Formula, Symmetry, Functional, Remark, Result
TbBiV2W2O12, "Pc, monoclinic", r2SCAN+U, 4f moments left out, maximum magnetic moment on an individual atom 1.48 μB; volume magnetization μ0M 0.22 T; energy of the lowest non-ferromagnetic order relative to the ferromagnetic state 2 meV per magnetic atom
YFe3CoSb12 (yttrium iron cobalt antimonide), "R-3, rhombohedral", r²SCAN, the magnetic order is undecided, maximum magnetic moment on an individual atom 0.61 μB; volume magnetization μ0M 0.00 T; energy of the lowest non-ferromagnetic order relative to the ferromagnetic state 0.0 meV per magnetic atom
MnPt3O8 (manganese platinum oxide), "P2/m, monoclinic", HSE, -, maximum magnetic moment on an individual atom 2.63 μB; volume magnetization μ0M 0.12 T; energy of the lowest non-ferromagnetic order relative to the ferromagnetic state -9 meV per magnetic atom
V-Ru-Ir compound VRuIr6, "Pm-3m, cubic", r²SCAN, the magnetic order is undecided, maximum magnetic moment on an individual atom 0.43 μB; volume magnetization μ0M 0.05 T; absolute value of the spin polarization at EF 7 %; energy of the lowest non-ferromagnetic order relative to the ferromagnetic state 2 meV per magnetic atom
KBa2CrNbReO9, "P6_3mc, hexagonal", r²SCAN, the magnetic order is undecided, maximum magnetic moment on an individual atom 2.25 μB; volume magnetization μ0M 0.06 T; absolute value of the spin polarization at EF 100 %
Ba8Bi7NiO24, R-3, r²SCAN, -, maximum magnetic moment on an individual atom 1.54 μB; volume magnetization μ0M 0.00 T; absolute value of the spin polarization at EF 0.00 %; energy of the lowest non-ferromagnetic order relative to the ferromagnetic state -5 meV per magnetic atom
Ba2CuNbO6 (barium copper niobium oxide), "Fm-3m, cubic", r2SCAN+U, -, maximum magnetic moment on an individual atom 0.96 μB; volume magnetization μ0M 0.00 T; energy of the lowest non-ferromagnetic order relative to the ferromagnetic state -95 meV per magnetic atom
Ba4Cu3O7 (barium copper oxide), "Cmmm, orthorhombic", r2SCAN+U, -, maximum magnetic moment on an individual atom 0.55 μB; volume magnetization μ0M 0.01 T; absolute value of the spin polarization at EF 11 %; energy of the lowest non-ferromagnetic order relative to the ferromagnetic state -151 meV per magnetic atom
KMnTe3 (potassium manganese telluride), "P-1, triclinic", r2SCAN+rVV10, -, maximum magnetic moment on an individual atom 3.93 μB; volume magnetization μ0M 0.00 T; absolute value of the spin polarization at EF 0.00 %; energy of the lowest non-ferromagnetic order relative to the ferromagnetic state -138 meV per magnetic atom
Ti6MnFe14Si7 (titanium manganese iron silicide), "R-3, rhombohedral", r²SCAN, -, maximum magnetic moment on an individual atom 2.85 μB; volume magnetization μ0M 0.11 T; absolute value of the spin polarization at EF 100 %; energy of the lowest non-ferromagnetic order relative to the ferromagnetic state 9 meV per magnetic atom
ThMnB4 (thorium manganese boride), "Pbam, orthorhombic", r²SCAN, -, maximum magnetic moment on an individual atom 2.65 μB; volume magnetization μ0M 0.00 T; absolute value of the spin polarization at EF 0.00 %; energy of the lowest non-ferromagnetic order relative to the ferromagnetic state -25 meV per magnetic atom
CuZn4O5 (copper zinc oxide), "I-4, tetragonal", r2SCAN+U, the magnetic order is undecided, maximum magnetic moment on an individual atom 0.69 μB; volume magnetization μ0M 0.10 T; energy of the lowest non-ferromagnetic order relative to the ferromagnetic state 0.0 meV per magnetic atom
Sm-Mn-Ga compound SmMnGa, "Pnma, orthorhombic", r²SCAN, 4f moments left out, maximum magnetic moment on an individual atom 3.95 μB; volume magnetization μ0M 0.00 T; absolute value of the spin polarization at EF 0.00 %; energy of the lowest non-ferromagnetic order relative to the ferromagnetic state -66 meV per magnetic atom
Na4NiO3 (sodium nickel oxide), "P2_1/c, monoclinic", r2SCAN+U, -, maximum magnetic moment on an individual atom 1.63 μB; volume magnetization μ0M 0.00 T; energy of the lowest non-ferromagnetic order relative to the ferromagnetic state -2 meV per magnetic atom
FeRu3Si4, R3, r²SCAN, the magnetic order is undecided, maximum magnetic moment on an individual atom 0.59 μB; volume magnetization μ0M 0.01 T; energy of the lowest non-ferromagnetic order relative to the ferromagnetic state 1 meV per magnetic atom
BaPbMnReO6, "Imm2, orthorhombic", r²SCAN, -, maximum magnetic moment on an individual atom 3.97 μB; volume magnetization μ0M 0.00 T; energy of the lowest non-ferromagnetic order relative to the ferromagnetic state -16 meV per magnetic atom